compound & space group & theory & transverse speed of sound in a polycrystal [km/s] & elastic Debye temperature [K] \\
\hline
MgCdGa4O8 & F-43m & DFT (PBEsol) & 3.319 & 498.4 \\